formula  space group  system  theory  remark  result
Bi1 Te2 Tl1  R-3m, No. 166  N substituting for Te (N_Te)  r²SCAN+rVV10 with HSE06 band edges  -  (−/0) level relative to the valence band maximum 0.00 eV; (−/0) level's depth below the conduction band minimum 0.67 eV
K1 Nd1 S2  R-3m, No. 166  Mg substituting for Nd (Mg_Nd)  r²SCAN+rVV10 with HSE06 band edges  further charges may be stable; 4f levels left out  (0/+) level relative to the valence band maximum 0.68 eV; (0/+) level's depth below the conduction band minimum 2.45 eV; (−/0) level relative to the valence band maximum 0.74 eV; (−/0) level's depth below the conduction band minimum 2.39 eV
Ga1 In7 O12  C2/c, No. 15  F substituting for O (F_O), 8f site, fractional coordinates 0.13, 0.37, 0.04  HSE06  -  (0/+) level relative to the valence band maximum 2.63 eV; (0/+) level's depth below the conduction band minimum 0.02 eV
2H-WSe2  P63/mmc, No. 194  vacancy–H defect pair (V_Se–H_i)  HSE06  -  (0/+) level relative to the valence band maximum 0.41 eV; (0/+) level's depth below the conduction band minimum 1.04 eV; (−/0) level relative to the valence band maximum 1.03 eV; (−/0) level's depth below the conduction band minimum 0.42 eV